Compound	System	Functional	Remark	Isotropic ¹¹⁵In hyperfine coupling [MHz]	Principal ¹¹⁵In hyperfine value (smallest in size) [MHz]	Principal ¹¹⁵In hyperfine value (middle in size) [MHz]	Principal ¹¹⁵In hyperfine value (largest in size) [MHz]
amorphous InGaZnO4	In atom (neighbours O at 2.08, 2.10, 2.13, 2.15 and 2.16 Å; nearest metal Zn at 2.94 Å; 4.05 Å from the defect) at interstitial H (charge 0; as H on metal; nearest metals Zn at 1.6 Å, In at 2.0 Å, Zn at 2.5 Å, Zn at 2.7 Å and Ga at 3.0 Å)	HSE06 on r2SCAN geometries	a learned potential made the glass; the structure isn't a minimum in HSE06; this method's Ga and In couplings were 30 to 70% too small in two measured radicals; the isotropic part lacks core polarization; this form is never the stable one in HSE06	-39.8	-38.4	-40.1	-41.0